Simulation summary

With r2SCAN, we obtain for LaRuAl3 (space group Pm-3m) a lattice parameter along the a axis of 4.709 Å, a mass per unit volume of 5.102 g/cm³, a mean nearest-neighbor separation of 2.550 Å and an average distance d_avg from Ru to the 6 nearest atoms of 2.355 Å.